First-principles data

- addition reaction WOF$_{4}$ + BH$_{3}$ → WH(BH$_{2}$O)F$_{4}$ in the gas phase: PW6B95-D3(BJ)//ωB97X-D3(BJ) (remark: not checked against measurements) TS enthalpy at 298 K relative to separated reactants (singlet pathway, step 1 of 2) -5.2 kJ mol⁻¹
- formation of the PtBr⁺/Br⁻ ion pair in electron collisions with free PtBr$_{2}$ molecules: B2GP-PLYP-D3(BJ)//ωB97X-D3(BJ) (remark: not checked against measurements) thermodynamic threshold energy at 0 K 9.14 eV
- Si(CH3)3(OCH(CH2N(CH3)2)(CH3)) adsorbed on Ni(111): rev-vdW-DF2 change in zero-point energy upon adsorption 0.01 eV, net atoms-in-molecules (AIM) charge of the adsorbate 0.06 e, Δφ on adsorption at 1.32 nm² per adsorbate -0.95 eV, wavenumber of the stiffest harmonic adsorbate mode 3039 1/cm
- gaseous tricarbonyl(1,3-cyclohexadiene)ruthenium (Ru(chd)(CO)3), C atom (bonded to H, 2 C and Ru; C-C 1.43 to 1.51 Å, C-Ru 2.22 Å; one of 2 alike), in the isolated-molecule limit: PBEsol ΔSCF on r2SCAN+rVV10 geometries (remark: its lab check passed, but lacked some of these elements) C 1s photoelectron peak position on a vacuum-referenced binding-energy scale calibrated with one experimental line 290.30 eV, C 1s core-level shift with respect to C bound to 4 H atoms in gaseous CH$_{4}$ -0.54 eV
- IrH(PF$_{3}$)$_{4}$(a) → Ir(PF$_{3}$)$_{4}$(a) + H(a) on IrAl(110)-Al/Ir: r2SCAN+rVV10//rev-vdW-DF2 (remark: this method puts whole depositions too far uphill) reaction energy with each species adsorbed separately -1.56 eV
- isolated slab with 16 metal-atom layers built from bulk P21/c Hf$_{0.5}$Zr$_{0.5}$O$_{2}$ in the (110) orientation, Hf and Zr alternating from plane to plane, clean and uncapped: one-shot HSE06 on r2SCAN+rVV10 orbitals and geometries (remark: not checked against measurements; the k-mesh can miss a band edge) E$_{vac}$ − E$_{CBM}$(bulk) at the surface with the higher vacuum level 1.47 eV, bulk-referenced electron affinity (lower-vacuum-level side) 1.30 eV
- tetragonal (P42/nmc) Hf$_{0.5}$Zr$_{0.5}$O$_{2}$ co-doped with Y on 3.12% and Sc on 3.12% of the cation sites, with compensating vacancies on 1.56% of the O sites, no applied stress, one SQS realization with cell contents Hf$_{15}$Zr$_{15}$YScO$_{63}$: GGA-PBEsol (remark: the same calculation in r2SCAN+rVV10 missed its lab check) mean strain-clamped static permittivity, electronic plus ionic 55.3, lowest eigenvalue of the clamped static dielectric tensor 20.4, intermediate principal value of the clamped static dielectric tensor 68.1, largest principal static dielectric constant at fixed strain 77.4
- elementary step W(CH$_{3}$)$_{6}$* + * → W(CH$_{3}$)$_{5}$* + CH$_{3}$* on tetragonal WSi$_{2}$(112) with Si termination: RPBE//rev-vdW-DF2 (remark: the reactant is unbound in this method, so this means little) transition-state energy relative to the adsorbed reactant 0.04 eV
- the second transition state in the aqueous cleavage of the Hf-O bond of Hf(OH)3-OAl(OH)2(H2O) (a cluster model of doped or mixed HfO2) by H3PO4, 3 further explicit waters, etchant at 1 mol/L, a path on which the metal first binds the new group; at this point: H transfer: B3LYP-D4/C-PCM Hf(central)–O(leaving) bond length 2.142 angstrom, absolute value of the imaginary frequency 38 1/cm
- Hacac adsorbed on Si-terminated IrSi(011) (axes b < a < c), Hacac: acetylacetone (enol): RPBE//rev-vdW-DF2 (remark: the same calculation in rev-vdW-DF2 missed its lab check) E$_{ad}$ (negative = bound) -0.30 eV, reaction energy to form it from the gases CH$_{4}$, H$_{2}$O and H$_{2}$ 5.82 eV
- bare monoclinic HfO2(-111), N atom (bonded to 2 C and Hf, and to Hf of the surface; one of 2 alike) of intact adsorbed Hf(NEtMe)4, coverage 0.76 per nm²: r2SCAN ΔSCF on r2SCAN+rVV10 geometries (remark: its lab check passed, but had no case like this) N 1s XPS binding energy referred to the vacuum level of the surface before adsorption and calibrated to a single measured peak 402.71 eV
- a-In–Ga–Zn–O with cation ratio In:Ga:Zn = 2:2:1, O atom (neighbours Ga at 1.95 Å (which has 6 O), In at 2.12 Å (5 O), Zn at 2.18 Å (5 O), In at 2.27 Å (5 O); 2.4 Å from the defect) at interstitial H (charge -1; as H on metal; nearest metals Zn at 1.8 Å, In at 1.8 Å, Ga at 2.5 Å, Ga at 3.1 Å and In at 3.2 Å): LAK on r2SCAN geometries (remark: such values missed their lab check; a learned potential made the glass; usually not the lowest form at this charge) electric quadrupole coupling constant C_Q of the O-17 nucleus -2.71 MHz, EFG tensor asymmetry 0.65
- amorphous SiO$_{2}$ with 4.1 OH groups/nm², C atom (in a molecule with no bond to the surface; bonded to 3 H and C) of intact adsorbed BuSH, adsorbate coverage of 0.69 per nm²: HSE06 ΔSCF on r2SCAN+rVV10 geometries (remark: its lab check passed, but had no case like this; one small patch, and a learned potential made the glass; the surface is metastable, as it has a lower form) C 1s XPS binding energy referred to the vacuum level of the surface before adsorption and calibrated to a single measured peak 289.52 eV
- gas-phase dissociative electron attachment e⁻ + GeMe2(tBu) → GeMe(tBu) + CH3⁻: r2SCAN-D4//ωB97X-D3(BJ) (remark: not checked against measurements) thermodynamic threshold energy at 0 K 2.26 eV
- Rh$_{8}$Sr$_{3}$B$_{6}$ in Fmmm, r2SCAN-relaxed structure, a < b < c: r2SCAN + SOC a-axis ρ₀λ figure of merit in the constant-mean-free-path approximation 21.0 ×10⁻¹⁶ Ω m², resistivity–mean free path product for transport along b, constant-λ approximation 24.3 ×10⁻¹⁶ Ω m², ρλ along the c axis at constant λ 21.7 ×10⁻¹⁶ Ω m², product of bulk resistivity and electron mean free path ρ$_{0λ}$ (constant λ, conductivity averaged over directions) 22.3 ×10⁻¹⁶ Ω m²
- bixbyite In2O3 in Ia-3, Co on In's site, in its lowest form at each charge: DD-r2SCAN (remark: the supercell may bias an open shell's anisotropy; not checked against measurements) slope of defect formation energy vs. (001) biaxial tensile strain, charge state +1, Fermi level at VBM 133 meV/%, strain sensitivity of the defect formation energy under [110] uniaxial tensile stress, signed minimum over orientations (q = +1, Fermi level at VBM) 31 meV/%, upper limit over orientations of the formation energy vs. tensile strain slope, uniaxial stress along [110], charge +1, Fermi energy at the valence band edge 61 meV/%
- W(CH) adsorbed on W(110): rev-vdW-DF2 (remark: this method missed its lab check) formation energy (reference species: W(s), CH$_{4}$(g), H$_{2}$(g)) 1.54 eV
- gas-phase dissociation MnMe(CO)3 → MnMe(CO)2 + CO: ωB97M-V//ωB97X-D3(BJ) (remark: not checked against measurements; a ground state's spin is unsure) bond dissociation energy at 0 K 0.57 eV
- hydroxylated α-Al2O3(0001), with 5.1 terminal OH and 5.1 bridging OH per nm², band of the antisymmetric Al-O stretch of OH bonded to three Al (mixed with the skeletal bend at OH bonded to three Al; bend of OH bonded to Al; 7 modes per cell), 1.4 nm² cell: rev-vdW-DF2 (remark: such values missed their lab check in r2SCAN+rVV10) mean harmonic wavenumber weighted by IR intensity 616 1/cm
- cyclo[C(CHCH)CCCHCH]* on Ru(10$\bar{1}$5): rev-vdW-DF2 nearest-neighbour C_ads–Ru_surf distance 2.02 angstrom, max. C-C bond length (adsorbate) 1.48 angstrom
- amorphous TiO$_{2}$ with 4.1 OH/nm², inhibitor layer of aniline (bound by aniline + OH* → C6H6N* + H2O), 1.46 nm² supercell: optB88-vdW//r2SCAN+rVV10 (remark: r2SCAN+rVV10 missed its lab check on layers' densities and losses; one patch of a glass that a learned potential made; the full layer is unfavourable at 200 °C and 100 Pa) saturation coverage θ$_{sat}$ (filled until no sites remain or further molecules gain over 0.5 eV less than the first) 2.0 molecules per nm²
- CH3NHCH2 adsorbed on Cu(111): optB88-vdW//rev-vdW-DF2 (remark: the same calculation in rev-vdW-DF2 missed its lab check) reaction energy to form it from the gases CH$_{4}$, NH$_{3}$ and H$_{2}$ 2.02 eV
- N on O's site in amorphous In-Ga-Zn oxide (In:Ga:Zn = 1:1:4), mean over sites: r²SCAN (remark: a learned potential made the glass; not checked against measurements, and a related check on crystals missed) trap level E$_{t}$ − E$_{v}$ (+/-) 0.59 eV
- CsCl-type RuSi in Pm-3m: RPA@PBEsol//rev-vdW-DF2 (remark: not checked against measurements) enthalpy of formation -0.6 eV atom⁻¹ [experimental value: RuSi (phase not stated): formation enthalpy -84.5 kJ/mol (298 K)]
- additional C atom in a-W$_{2}$N, single supercell, highest TS on the easiest percolation path, d(W) = 1.92, 1.99, 2.01 Å, w/o ZPE: RPBE on rescaled r2SCAN geometries (remark: not checked against measurements; the glass itself settled at a site, which makes this unsure; for H in metallic glasses such barriers are mostly above the measured ones; a learned potential made the glass) activation energy for diffusion 2.40 eV
- C in Fd$\bar{3}$m, K at a substitutional site (K$_{C}$), defect charge +1, spin moment 2 μ$_{B}$, concentration 1·10²⁰ cm⁻³, neglecting scattering by free electrons and holes: HSE06 (partly with r2SCAN force constants) + T-matrix and Boltzmann transport (remark: the same calculation in r2SCAN missed its lab check on dopants that give free carriers; leaves out scattering by the defect's spin or reorientation; from a small supercell, whose images affect the defect strongly; rough, as it relaxed to another structure than r2SCAN's; that move may be an artifact of one k-point) reduction in lattice thermal conductivity at 300 K 77 %, additional thermal resistivity at 300 K 1.3 m K/kW
- pseudomorphic Ru/Ir(110): RPBE (remark: the same calculation in r2SCAN+rVV10 missed its lab check on wetting) energy per atom to add ML 1, referenced to strain-free bulk metal (negative if wetting) 0.03 eV, energy change per atom on transferring metal from its unstrained bulk to monolayer 2 0.10 eV, energy change per atom on transferring metal from its unstrained bulk to monolayer 3 0.03 eV, areal energy cost of depositing the first monolayer from the bulk metal (negative if favorable) 0.05 J/m2, cohesive energy per atom of the first monolayer on the substrate, including film–substrate bonding, vs. free atoms (positive = bound) 5.94 eV, subsurface burial energy of the first monolayer, per atom (negative if burial is favored) -0.07 eV
- clean (111) surface of iridium, C atom (in C6H14NSi; bonded to H, N and 2 C; one of 2 alike) of reacted SiH3(NiPr2) (split into C6H14NSi (on Ir) and 3 × H (on Ir)), adsorbate coverage of 0.98 per nm²: PBEsol ΔSCF on r2SCAN+rVV10 geometries (remark: its lab check passed, but had no case like this; other products may be lower; the hole is probably overscreened in this small cell; a charge-transfer final state, so the main line may lie higher) C 1s binding energy (referenced to the Fermi level, calibrated to one measured line) 285.95 eV
- monoclinic HfO$_{2}$, space group P21/c, doped with erbium (6.25% of cation sites) and containing 1.56% compensating oxygen vacancies, epitaxially strained to the (111) plane of the polar phase at -2% biaxial strain, in its own lowest-energy orientation, single Hf$_{30}$Er$_{2}$O$_{63}$ SQS: GGA-PBEsol (remark: not checked against measurements; the monoclinic phase is strongly distorted) minimum pseudocubic lattice parameter 5.055 angstrom, intermediate pseudo-cubic cell parameter 5.140 angstrom, length of the longest pseudocubic cell edge 5.320 angstrom
- substitution of C$_{6}$H$_{6}$O$_{2}$ for H$_{2}$O in aqueous [TiO(H$_{2}$O)$_{5}$]²⁺ to form [Ti(C$_{6}$H$_{5}$O$_{2}$)(OH)(H$_{2}$O)$_{4}$]²⁺, ligand, in any protonation state: catecholate: ωB97M-V/SMD//B3LYP-D4 with 12 explicit outer waters (remark: not checked against measurements, and ωB97M-V/SMD's mean absolute error on binding constants is 1.8 log units) log_10 K (25 °C) -3.8, Δ$_{r}$G⦵(25 °C) 22.0 kJ mol⁻¹
- cubic rocksalt (B1) GaN with zinc and hafnium substituting 12.5% and 12.5% of the cations, respectively, no applied stress, one SQS realization with cell contents Ga$_{36}$Zn$_{6}$Hf$_{6}$N$_{48}$: r2SCAN+rVV10 Q$_{Bader}$(Ga), mean 1.73 e, Q$_{Bader}$(Hf), mean 2.44 e, Q$_{Bader}$(Zn), mean 1.19 e, Q$_{Bader}$(N), mean -1.75 e
- process e⁻ + MoF$_{4}$(NH$_{2}$) → MoF$_{4}$ + NH$_{2}$⁻ (dissociative attachment, gas phase): ωB97M-V//ωB97X-D3(BJ) (remark: not checked against measurements) thermodynamic threshold energy at 0 K 2.26 eV